Formula & Case & Functional & Remark & q_Cl (IAO, ground state) [e] \\
\hline
amorphous Al2O3 on amorphous InGaZnO4 & added Cl atom (bonded to 2 Ga at 2.55 to 2.62 Å and 1 In at 2.58 Å; 2.0 Å into the amorphous InGaZnO4 from the interface) at an O vacancy with added 2 Cl (charge 0; 0.4 Å into the amorphous InGaZnO4 from the interface) in a stack & HSE06 hybrid DFT & one small model of the interface; includes a wider rearrangement of the stack & -0.22 \\
La-doped HfO2/SiO2/Si(001) & added Cl atom (bonded to 1 Si at 2.04 Å; 1.3 Å into the amorphous SiO2 from the Si/SiO2 interface at the channel's lower face) at a Si dangling bond (backed by two Si and one O) with added Cl (charge 0; 0.4 Å into the amorphous SiO2 from the Si/SiO2 interface at the channel's lower face) in a stack & HSE06 hybrid DFT & one small model of the interface & -0.28 \\